Ir on Hf's site in monoclinic HfO2 [P21/c] (charge +2, spin 3/2, about C1 symmetry, nucleus: Hf with 7 O at 2.02 to 2.40 Å, 3.39 Å from the atom with the most spin) was studied in HSE (remark: hardly checked against measurements for such a metal; the ground state is unsure; the isotropic part lacks core polarization), where its isotropic hyperfine coupling constant of ¹⁷⁷Hf equals 5.18 MHz and its ¹⁷⁷Hf dipolar HFC A_dip (A∥ = A_iso + 2A_dip) equals 0.63 MHz.